Computed values

r2SCAN+rVV10 predicts that C16H12F3NO3 in P-1 has an electron occupation of the 2p subshell per nitrogen atom of 3.5, a nitrogen 2p band centre (filled states only, valence band top at zero) of -6.49 eV, an electron occupation of the 2p subshell per fluorine atom of 5.1 and a fluorine 2p band centre (filled states only, valence band top at zero) of -5.77 eV.